Computed values

According to PBEsol on HSE06 geometries, B on Ga's site next to Mg on Ga's site in wurtzite GaN (space group P63mc) (charge 0, spin 1/2, about C1 symmetry, nucleus: Ga with 4 N at 1.88 to 1.95 Å, 1.94 Å from the atom with the most spin) has a ⁶⁹Ga nuclear quadrupole coupling eQV_zz/h of -17.7 MHz and a Voronoi spin population of the atom of -0.001 electrons.